DFT results

We ran HSE on As on Ga's site next to Sn on Ga's site in zinc-blende GaAs (space group F-43m) (charge 0, spin 1/2, about Cs symmetry, nucleus: As with 2 Ga at 2.45 Å and 1 Sn at 2.57 Å, 3.24 Å from the atom with the most spin) (remark: the isotropic part lacks core polarization; in a test radical the isotropic part was over 25% off the all-electron value) and found that its Fermi contact hyperfine constant of ⁷⁵As is 98.8 MHz and its b(⁷⁵As) (anisotropic hf term, A∥ = a + 2b) is 2.99 MHz.